DFT results

A complex of a Sn dopant on a Hf site and a C dopant on an O site in m-hafnium oxide (on the O site with 3 Hf neighbours at a mean 2.08 Å, net spin 1 μB at charge +1 and 2 μB at charge 0) was studied in HSE06 hybrid DFT (remark: one charge is never the lowest (negative U); the spin is unsure; the host also self-traps holes; such energies were too low in their lab check), where its classical (Franck-Condon) emission energy for radiative hole capture at charge 0 equals 0.62 eV.